DFT results

[hybrid DFT (HSE06)] Al8SbAs7 (F-43m), Au on Al's site, an ordered alloy, on the 16e site with 3 As + 1 Sb neighbours at a mean 2.49 Å: 300 K emission peak width (FWHM) for capture of a CBM electron by the 0 charge state = 0.21 eV
[hybrid DFT (HSE06)] ordered Sc₀.₁₂₅Al₀.₈₇₅N (Cm), substitutional Sr on the Sc site, an ordered alloy (remark: not checked against measurements): 300 K emission peak width (FWHM) for capture of a CBM electron by the 0 charge state = 0.61 eV
[DD-RSH-CAM] zinc-blende ZnSe (F-43m), Pb on Zn's site: 300 K emission peak width (FWHM) for capture of a CBM electron by the +1 charge state = 0.33 eV
[DD-RSH-CAM] Y₃Al₅O₁₂ garnet, substitutional Ce on the Y site (remark: not checked against measurements): emission linewidth at 300 K for hole capture by the 0 charge state = 0.77 eV
[hybrid DFT (HSE06)] normal spinel MgAl₂O₄, substitutional W on the Al site: emission linewidth at 300 K for hole capture by the 0 charge state = 0.76 eV
[DD-RSH-CAM] tetragonal BaTiO₃ (P4mm), substitutional Rh on the Ti site (remark: the perfect host is probably unstable at 0 K; a charge may not be stable): 300 K emission peak width (FWHM) for capture of a CBM electron by the 0 charge state = 0.69 eV
[DD-RSH-CAM] LiNbO3-type LiTaO₃, substitutional Rh on the Ta site: 300 K emission peak width (FWHM) for capture of a CBM electron by the -1 charge state = 0.73 eV
[hybrid DFT (HSE06)] ordered In₀.₂₅Al₀.₇₅P (P-43m), substitutional Pd on the In site, an ordered alloy: 300 K emission peak width (FWHM) for capture of a CBM electron by the 0 charge state = 0.26 eV